According to HSE06 with spin–orbit coupling, n-type carriers in disodium disilicate (space group P2_1/c) has a Seebeck coefficient at 300 K and a carrier concentration of 1e+18 cm⁻³ of -402 μV/K, a Seebeck coefficient at 300 K and a carrier concentration of 1e+19 cm⁻³ of -211 μV/K and a Seebeck coefficient at 300 K and a carrier concentration of 1e+20 cm⁻³ of -71 μV/K.